First-principles data

interstitial O at the asymmetric 52.2° grain boundary (3 -4 0)/(2 -11 10) (Σ75) in fcc Rh, site ranked 2 of 164 from the most stable by a learned potential, 0.92 solute atoms per nm² by r2SCAN (remark: not checked against measurements; the solute changed the boundary's structure) => segregation energy vs. lowest-energy bulk site in Rh (E_seg < 0: bound) -1.70 eV